First-principles data

Formula & Case & Functional & Remark & Result \\
\hline
amorphous In-Ga-O with In:Ga = 1:1 & In atom (bonded to 5 O; 3.34 Å from the defect) at interstitial H (charge -1; as H on metal; nearest metals Ga at 1.7 Å, In at 2.0 Å, Ga at 3.3 Å, In at 3.3 Å and In at 3.4 Å) & LAK on r²SCAN geometries & such values missed their lab check, which had only other elements; a learned potential made the glass; usually not the lowest form at this charge & nuclear quadrupole interaction constant C_Q(¹¹⁵In) -224 MHz \\
second transition state in the aqueous cleavage of the Si-O bond of Si(CH3)3-OSiH3 (a cluster model of a low-k organosilicate) by HF2⁻ & 3 further explicit waters, etchant at 1 mol/L, associative path; at this point: Si-O breaks and H transfer & B3LYP-D4/C-PCM & - & Si–O distance to the leaving group 2.265 angstrom; imaginary frequency magnitude 102 cm⁻¹ \\
scission of surface-bound Si(CH$_3$)$_3$(OH) into surface-bound Si(CH$_3$)$_3$ and OH on Mo(110) & - & RPBE//rev-vdW-DF2 & not checked against measurements & reaction energy at infinite separation of the adsorbed species -0.17 eV \\
LaAlO$_3$ in non-crystalline form & reaction La-O + NH3 → La-NH2 + H-O of one molecule with one La-O bond, at one 2.37 Å bond picked for a low product, with the attacked La bonded to 6 O, and the leaving O to 4 La at angles of 96°, 115° and 138° to the bond & PBE0-D3(BJ) on r²SCAN+rVV10 geometries & barely checked against measurements; a learned potential made the glass; other bonds change too; probably about 0.2 eV too low, to judge by coupled cluster on molecules; the search is unsure in glasses with a metal; the attacked bond doesn't fully break & E(TS) − E(free molecule) − E(empty glass) 0.87 eV \\
lone Mo adatom on the Cr-alloyed Ta(110) surface, with Cr in 25% of top-layer sites & - & r²SCAN+rVV10 & not checked against measurements; the added element's arrangement is assumed & ΔE$_{hop}$, easy direction 1.423 eV; activation barrier for atomic exchange between the adatom and the surface layer 1.153 eV \\
W(110) (clean surface) & reaction MoCl5 → MoCl5* (between the inhibitors) at a full inhibitor layer of iodoethane (bound by EtI → C2H4* + I* + ½ H2; 2.7 per nm²), in-plane cell area 1.48 nm² & r²SCAN+rVV10 & not checked against measurements; the inhibitors move aside, over an unknown barrier; the top may be a constrained point on the way into the layer & ΔE‡ relative to the separated reactants -1.71 eV \\
clean a-InGaZnO$_4$ slab & Cl atom (in Cl5Si2; bonded to Si, and to Zn of the surface) of reacted Si2Cl6 (split into Cl5Si2 (on O and Zn) and Cl (on Ga)), coverage 0.86 × 10¹⁴ cm⁻² & r²SCAN+rVV10 & one small patch, and a learned potential made the glass; other products may be lower & internuclear distance of the chlorine-silicon bond 2.14 angstrom; Cl–Zn bond length to the surface 2.48 angstrom; vertical distance above the highest heavy atom of the adsorbate-free surface 0.6 angstrom \\
V_O near the a-Al$_2$O$_3$/a-InGa$_3$Zn$_2$O$_8$ interface & 4-coordinated site (all Al) in amorphous Al$_2$O$_3$, 3.2 Å away from interface 1 & HSE & one site in one model & total spin moment in charge state 0 0.00 μ_B; R$_{min}$(Al-Al) across the vacancy (charge 0) 2.59 angstrom \\
breaking of the Ge-O bond in a cluster model of GeO$_2$, GeCl$_3$-OGeH$_3$, on reaction with F⁻ in the aqueous phase & associative attack at 1 molar etchant, with 3 more water molecules included explicitly & ωB97M-V/SMD//B3LYP-D4 & this method missed its lab check & E$_{elec}$(RC) rel. to isolated reactants -26.2 kJ/mol; electronic energy of TS1 (Ge–F bond formation) relative to the isolated reactants -26.3 kJ/mol; electronic energy change from the separated reactants to the first intermediate (adduct) -82.6 kJ/mol; ΔE‡_elec (separated reactants → TS2, Ge–O bond formation) -68.9 kJ/mol; electronic energy of the second intermediate (adduct) relative to the isolated reactants -91.9 kJ/mol; E(TS3) − E(separated reactants) for the step with 3 H transfers -61.2 kJ/mol \\
bare Ru(0001) versus amorphous SiO2 with 4.1 OH per nm² & initial uptake of (benzene)(1,3-cyclohexadiene)ruthenium after the inhibitor acetic acid (100 Pa; a layer with a one-molecule gap in each cell wherever it stays), precursor at 10 Pa & transition-state theory on rev-vdW-DF2//r²SCAN+rVV10 (no better than guessing on published processes) & this method missed its lab check on sticking probabilities; first steps on ideal surfaces, not a film's selectivity; one patch of a glass that a learned potential made; the limits are for a further step that takes 1 s or no time; the slab has a lower form; this approach missed its lab check on selectivity; uptake on Ru(0001) is rough; uptake on SiO2 is rough & lower limit of log10 r$_{uptake}$(Ru(0001)) − log10 r$_{uptake}$(SiO$_2$) at 150 °C -12.1; upper estimate of log10 of the uptake rate on Ru(0001) relative to SiO$_2$ at 150 °C -3.3 \\
dissociative attachment of a free electron to TiCl$_3$(NCO) (gas phase, products TiCl$_2$(NCO)⁻ and Cl) & - & ωB97M-V//ωB97X-D3(BJ) & not checked against measurements; far from the other functionals & 0 K thermochemical threshold energy 1.48 eV \\
Si$_3$N$_4$ on polar-face Al$_{0.25}$Ga$_{0.75}$N & Si atom (bonded to 4 N at 1.69 to 1.74 Å; 5.0 Å into the amorphous Si3N4 from the interface at the N face (000-1) of Al0.25Ga0.75N) in a stack & HSE06 ΔSCF & atoms' shifts narrowly missed their lab check; one small model of the interface; the frozen core made Si's shifts 12% too large in test molecules & Si 2p core-level shift with respect to the mean binding energy in the a-Si$_3$N$_4$ interior -0.47 eV \\